DFT results

When tetragonal In4Ag(001) in No. 87 (thickness t = 7.3 Å) is calculated with HSE (remark: doubtful: the cell's symmetry or starting geometry may have kept it from a lower structure), the work function Φ is 4.13 eV.

We ran r²SCAN on tetragonal GaPt2CaSi(100) in No. 129 (thickness t = 4.1 Å) and found that its work function Φ is 3.78 eV.

When indium-site cadmium in a sheet of InGeS3 (on 1 of 8 sublattice sites) is calculated with r²SCAN, the work function Φ is 6.53 eV.

We ran WC on hexagonal VTiC2(11-20) in No. 194 (thickness t = 7.4 Å) and found that its work function Φ is 3.61 eV.

When tetragonal Al2NiIr2Ru3(110) in No. 123 (thickness t = 9.6 Å) is calculated with optB88-vdW, the work function Φ is 4.94 eV.

When a (001) slab of tetragonal Rb (rubidium) in No. 139 (thickness t = 16.0 Å) is calculated with r²SCAN, the work function Φ is 2.06 eV. Experiment gives Rb (Im-3m) a work function of 2.13 eV (mean of literature values).

We ran r²SCAN on orthorhombic PdY2Ge(010) in No. 38 (thickness t = 5.8 Å) and found that its work function Φ is 3.64 eV.

When the (10-10) surface of ScHf2Rh4Zn in R-3m (3.9 Å film) is calculated with HSE12s, the work function Φ is 3.72 eV.

When hexagonal GaNi2Y(11-20) in No. 194 (thickness t = 10.2 Å) is calculated with GAM, the work function Φ is 3.83 eV.

When orthorhombic Bi2In2CuAg(110) in No. 22 (thickness t = 9.7 Å) is calculated with HSE, the work function Φ is 4.15 eV.

When the (111) surface of NbW in Fd-3m (14.8 Å film) is calculated with HSE, the work function Φ is 3.56 eV.

When the (10-10) surface of Hf6ZrTi2 in P6/mmm (4.2 Å film) is calculated with r²SCAN, the work function Φ is 3.54 eV.

We ran OFR2 on rhombohedral Ni2SrGe(11-20) in No. 166 (thickness t = 4.1 Å) and found that its work function Φ is 3.37 eV.

When tetragonal PdRh2Ru(110) in No. 123 (thickness t = 5.7 Å) is calculated with GGA-PBEsol, the work function Φ is 5.05 eV.

When orthorhombic AuZr2B2(110) in No. 65 (thickness t = 12.2 Å) is calculated with GGA-PBEsol, the work function Φ is 3.46 eV.

When tetragonal MnMoNbTa(110) in No. 99 (thickness t = 8.8 Å) is calculated with r2SCAN+rVV10 (remark: doubtful: the cells may be in different spin or electronic states, so their differences needn't come from the stated change), the work function Φ is 4.66 eV.

When rhombohedral Zr2Mg3(0001) in No. 166 (thickness t = 12.9 Å) is calculated with HSE, the work function Φ is 3.75 eV.

When a (11-20) film of KBaBi (about 12 Å thick, with Au for the outermost K) is calculated with r²SCAN (remark: doubtful), the work function Φ is 3.10 eV.

We ran r²SCAN on hexagonal CuMgP(10-10) in No. 186 (thickness t = 13.7 Å) and found that its work function Φ is 4.53 eV.

When tetragonal Zn4Pt2Sr(100) in No. 136 (thickness t = 11.5 Å) is calculated with optB88-vdW, the work function Φ is 3.69 eV.

We ran r²SCAN on molybdenum-site vanadium in a sheet of MoCu2Se4 (on 1 of 4 sublattice sites) and found that its work function Φ is 5.60 eV.

When tetragonal Zn2Pt2Ba(100) in No. 139 (thickness t = 4.3 Å) is calculated with HSE, the work function Φ is 3.42 eV.

We ran GGA-PBEsol on orthorhombic ordered Sb2Se1.5Te1.5(010) in No. 71 (thickness t = 9.1 Å) and found that its work function Φ is 4.28 eV.

When trigonal TiWC2(10-10) in No. 157 (thickness t = 14.8 Å) is calculated with HISS, the work function Φ is 5.13 eV.